First-principles data

r2SCAN+D3(BJ)-ATM run on CdZn7O8 in Pmm2, F substituting for O (site 1 of 5), 1 in 16 finished: calculated widest gap near the Fermi level = 0.603 eV, calculated gap between filled and empty levels = 0.000 eV
rMS-RPBEl run on CsRbAuP in P21/m finished: calculated widest gap near the Fermi level = 0.980 eV, calculated gap between filled and empty levels = 0.980 eV